Calculated properties

* Cu$_4$Al$_4$PSe$_6$Br in F$\bar{4}$3m, No. 216: a learned potential, on slabs that it relaxed and DFT didn't ⟨γ⟩_Wulff (MLIP-relaxed slabs, not DFT-relaxed) 0.67 J/m2, relative area of the predominant {hkl} family on the equilibrium crystal shape (ECS), from MLIP-optimized slabs without DFT reoptimization 89 %, Wulff shape flatness (MLIP-relaxed slabs, no DFT relaxation) 1, equilibrium crystal shape (ECS) elongation from MLFF-relaxed slabs without DFT relaxation 1, ECS sphericity from MLFF-relaxed slabs without DFT relaxation 0.93
* MgPt$_2$O$_4$(OH)F in P6$_3$/m, No. 176: a learned potential, on slabs that it relaxed and DFT didn't ⟨γ⟩_Wulff (MLIP-relaxed slabs, not DFT-relaxed) 0.67 J/m2, relative area of the predominant {hkl} family on the equilibrium crystal shape (ECS), from MLIP-optimized slabs without DFT reoptimization 75 %, Wulff shape flatness (MLIP-relaxed slabs, no DFT relaxation) 1, equilibrium crystal shape (ECS) elongation from MLFF-relaxed slabs without DFT relaxation 2.42, ECS sphericity from MLFF-relaxed slabs without DFT relaxation 0.84
* monoclinic LiVO$_3$ in C2/c, No. 15: a learned potential, on slabs that it relaxed and DFT didn't ⟨γ⟩_Wulff (MLIP-relaxed slabs, not DFT-relaxed) 0.49 J/m2, relative area of the predominant {hkl} family on the equilibrium crystal shape (ECS), from MLIP-optimized slabs without DFT reoptimization 47 %, Wulff shape flatness (MLIP-relaxed slabs, no DFT relaxation) 1.04, equilibrium crystal shape (ECS) elongation from MLFF-relaxed slabs without DFT relaxation 1.28, ECS sphericity from MLFF-relaxed slabs without DFT relaxation 0.90
* CsCu$_3$O$_4$ in P4/mmm, No. 123: a learned potential, on slabs that it relaxed and DFT didn't ⟨γ⟩_Wulff (MLIP-relaxed slabs, not DFT-relaxed) 0.54 J/m2, relative area of the predominant {hkl} family on the equilibrium crystal shape (ECS), from MLIP-optimized slabs without DFT reoptimization 52 %, Wulff shape flatness (MLIP-relaxed slabs, no DFT relaxation) 2.73, equilibrium crystal shape (ECS) elongation from MLFF-relaxed slabs without DFT relaxation 1, ECS sphericity from MLFF-relaxed slabs without DFT relaxation 0.80
* KLa$_3$TeSe$_2$ in P4/nmm, No. 129: a learned potential, on slabs that it relaxed and DFT didn't ⟨γ⟩_Wulff (MLIP-relaxed slabs, not DFT-relaxed) 0.24 J/m2, relative area of the predominant {hkl} family on the equilibrium crystal shape (ECS), from MLIP-optimized slabs without DFT reoptimization 67 %, Wulff shape flatness (MLIP-relaxed slabs, no DFT relaxation) 4.28, equilibrium crystal shape (ECS) elongation from MLFF-relaxed slabs without DFT relaxation 1, ECS sphericity from MLFF-relaxed slabs without DFT relaxation 0.63
* hexagonal InGaO3 in P63/mmc: a learned potential, on slabs that it relaxed and DFT didn't ⟨γ⟩_Wulff (MLIP-relaxed slabs, not DFT-relaxed) 1.52 J/m2, relative area of the predominant {hkl} family on the equilibrium crystal shape (ECS), from MLIP-optimized slabs without DFT reoptimization 48 %, Wulff shape flatness (MLIP-relaxed slabs, no DFT relaxation) 1, equilibrium crystal shape (ECS) elongation from MLFF-relaxed slabs without DFT relaxation 1.31, ECS sphericity from MLFF-relaxed slabs without DFT relaxation 0.94
* SrAu$_2$O$_4$ in P4$_2$/mmc, No. 131: a learned potential, on slabs that it relaxed and DFT didn't ⟨γ⟩_Wulff (MLIP-relaxed slabs, not DFT-relaxed) 0.84 J/m2, relative area of the predominant {hkl} family on the equilibrium crystal shape (ECS), from MLIP-optimized slabs without DFT reoptimization 60 %, Wulff shape flatness (MLIP-relaxed slabs, no DFT relaxation) 1, equilibrium crystal shape (ECS) elongation from MLFF-relaxed slabs without DFT relaxation 1.65, ECS sphericity from MLFF-relaxed slabs without DFT relaxation 0.86
* PdPt$_5$ in P$\bar{3}$m1, No. 164: a learned potential, on slabs that it relaxed and DFT didn't ⟨γ⟩_Wulff (MLIP-relaxed slabs, not DFT-relaxed) 2.20 J/m2, relative area of the predominant {hkl} family on the equilibrium crystal shape (ECS), from MLIP-optimized slabs without DFT reoptimization 46 %, Wulff shape flatness (MLIP-relaxed slabs, no DFT relaxation) 1.04, equilibrium crystal shape (ECS) elongation from MLFF-relaxed slabs without DFT relaxation 1, ECS sphericity from MLFF-relaxed slabs without DFT relaxation 0.92
* NaGa3Te5 in P213: a learned potential, on slabs that it relaxed and DFT didn't ⟨γ⟩_Wulff (MLIP-relaxed slabs, not DFT-relaxed) 0.35 J/m2, relative area of the predominant {hkl} family on the equilibrium crystal shape (ECS), from MLIP-optimized slabs without DFT reoptimization 45 %, Wulff shape flatness (MLIP-relaxed slabs, no DFT relaxation) 1, equilibrium crystal shape (ECS) elongation from MLFF-relaxed slabs without DFT relaxation 1, ECS sphericity from MLFF-relaxed slabs without DFT relaxation 0.96
* Cs$_2$SnTe$_3$ in Cmce, No. 64: a learned potential, on slabs that it relaxed and DFT didn't ⟨γ⟩_Wulff (MLIP-relaxed slabs, not DFT-relaxed) 0.27 J/m2, relative area of the predominant {hkl} family on the equilibrium crystal shape (ECS), from MLIP-optimized slabs without DFT reoptimization 38 %, Wulff shape flatness (MLIP-relaxed slabs, no DFT relaxation) 1.03, equilibrium crystal shape (ECS) elongation from MLFF-relaxed slabs without DFT relaxation 1.12, ECS sphericity from MLFF-relaxed slabs without DFT relaxation 0.93
* Fe$_4$GaTe in P$\bar{6}$2m, No. 189: a learned potential, on slabs that it relaxed and DFT didn't ⟨γ⟩_Wulff (MLIP-relaxed slabs, not DFT-relaxed) 1.10 J/m2, relative area of the predominant {hkl} family on the equilibrium crystal shape (ECS), from MLIP-optimized slabs without DFT reoptimization 61 %, Wulff shape flatness (MLIP-relaxed slabs, no DFT relaxation) 1, equilibrium crystal shape (ECS) elongation from MLFF-relaxed slabs without DFT relaxation 1.56, ECS sphericity from MLFF-relaxed slabs without DFT relaxation 0.91
* Fe$_4$Ga$_4$B in P4/mcc, No. 124: a learned potential, on slabs that it relaxed and DFT didn't ⟨γ⟩_Wulff (MLIP-relaxed slabs, not DFT-relaxed) 1.40 J/m2, relative area of the predominant {hkl} family on the equilibrium crystal shape (ECS), from MLIP-optimized slabs without DFT reoptimization 36 %, Wulff shape flatness (MLIP-relaxed slabs, no DFT relaxation) 1, equilibrium crystal shape (ECS) elongation from MLFF-relaxed slabs without DFT relaxation 1.14, ECS sphericity from MLFF-relaxed slabs without DFT relaxation 0.95